Simulation summary

Formula  Case  Method  Remark  Mixing enthalpy ΔH$_{mix}$ with respect to HAlO$_2$ and HAlS$_2$ in the same 2D structure [meV per atom]
H2Al2S3O  sheet  r²SCAN+D3(BJ)-ATM  doubtful: the cell and its end members may not have kept one structure  127.2